{"compound": "bare TiN(100) compared with a-Si3N4 terminated by 4.3 NH2 and 4.3 NH groups per nm²", "system": "initial uptake of bis(cyclopentadienyl)ruthenium after the inhibitor bis(dimethylamino)dimethylsilane (100 Pa; a full layer wherever it stays), partial pressure of the precursor: 10 Pa", "method": "transition-state theory on rev-vdW-DF2//r2SCAN+rVV10 (no better than guessing on published processes)", "remark": "this method missed its lab check on sticking probabilities; first steps on ideal surfaces, not a film's selectivity; one patch of a glass that a learned potential made; the limits are for a further step that takes 1 s or no time; the slab has a lower form; this approach missed its lab check on selectivity; uptake on TiN(100) is rough", "lower limit of log10 of the uptake rate on TiN(100) over that on Si3N4 (150 °C)": 11.9, "lower limit of log10 of the uptake rate on TiN(100) over that on Si3N4 (250 °C)": 9.8, "lower limit of log10 of the uptake rate on TiN(100) over that on Si3N4 (350 °C)": 8.4, "upper limit of log10 of the uptake rate on TiN(100) over that on Si3N4 (150 °C)": 16.9, "upper limit of log10 of the uptake rate on TiN(100) over that on Si3N4 (250 °C)": 13.9, "upper limit of log10 of the uptake rate on TiN(100) over that on Si3N4 (350 °C)": 11.8}